Calculated properties

At the HSE level, a neutral S vacancy (next to 1 Au and 3 Cr) in AuCr4GaS8 (space group F-43m) (28-atom cell) (remark: not the ground state; doubtful: the moment doesn't fit the electron count, so bands are partly filled on this k-mesh) shows a calculated widest gap near the Fermi level of 0.702 eV, a calculated gap between filled and empty levels of 0.000 eV, a net spin moment of the cell of 25.5 μB and a largest spin moment on one atom of 3.457 μB.
At the DFT-LDA level, Ge substituting for O in O1-NiO2 (space group P-3m1) (1 in 18) shows a calculated widest gap near the Fermi level of 0.365 eV and a calculated gap between filled and empty levels of 0.365 eV.
At the HSE level, O₇Sc₃V (space group No. 20) shows a calculated widest gap near the Fermi level of 2.906 eV and a calculated gap between filled and empty levels of 2.906 eV.
According to HSEsol, the Te_Al defect in MgAl₂O₄ (magnesium aluminate) (space group No. 141) (1 in every 8 substituted) has a calculated widest gap near the Fermi level of 1.621 eV, a calculated gap between filled and empty levels of 1.621 eV, a net spin moment of the cell of 1 μB and a largest spin moment on one atom of 0.504 μB.
At the r²SCAN level, the neutral Krᵢ defect in Bi₂IInSe₄ (space group No. 12) (24-atom supercell) shows a calculated widest gap near the Fermi level of 1.111 eV and a calculated gap between filled and empty levels of 1.111 eV.
At the HSE level, filled skutterudite Fe₄P₁₂Th shows a calculated widest gap near the Fermi level of 1.067 eV and a calculated gap between filled and empty levels of 1.067 eV.
According to B1WC, the Pd_Si defect in cubic calcium metasilicate perovskite (7.14% Pd doping) (remark: doubtful: the cells may differ in a second way, such as a distortion that only some of them made, so their differences needn't come from the stated change) has a calculated widest gap near the Fermi level of 3.236 eV and a calculated gap between filled and empty levels of 3.236 eV.
At the N12-SX level, the neutral V_O defect (site 5 of 5) in FH₄MnO₅P (space group No. 2) (24-atom supercell) shows a calculated widest gap near the Fermi level of 3.995 eV, a calculated gap between filled and empty levels of 3.995 eV, a net spin moment of the cell of 10 μB and a largest spin moment on one atom of 4.563 μB.